DFT results

We ran r2SCAN meta-GGA on Au1 Co1 Ge2 (space group R3̄m) and found that its interband contribution to ε_2 at 3 eV is 21 and its interband contribution to ε_2 at 5 eV is 11.